Calculated properties

| Compound | Space group | Theory | Work function [eV] |
|---|---|---|---|
| half-Heusler magnesium silver antimonide(100) slab | - | r2SCAN | 4.12 |
| Ga₂Mg₅Sc(010) slab | Immm, no. 71 | r2SCAN+rVV10 | 3.32 |